Simulation summary

With DD-RSH-CAM, we obtain for H on Se's site in orthorhombic Sb2Se3 (space group Pnma) (on the 4c site with 3 Sb neighbours at a mean 2.87 Å) (remark: this method missed its lab check) a most positive thermodynamically stable charge state of 1 e and a lowest charge state that is stable of -1 e.
With r²SCAN+rVV10 with HSE06 band edges, we obtain for Cd on In's site in zinc-blende InP (space group F-43m) (remark: this method missed its lab check) a most positive thermodynamically stable charge state of 0.00 e and a lowest charge state that is stable of -1 e.